Computed values

a stack of MoS2, MoS2 and WS2 (bottom to top) in AbA BcB CbC stacking, sites lettered from the bottom, anions in capitals, strained to a common lattice
functional: r2SCAN+rVV10
remark: not checked against measurements
interlayer electron transfer from layer 1 up to layer 2: 1.70 ×10¹² cm⁻²
interlayer electron transfer from layer 2 up to layer 3: -0.88 ×10¹² cm⁻²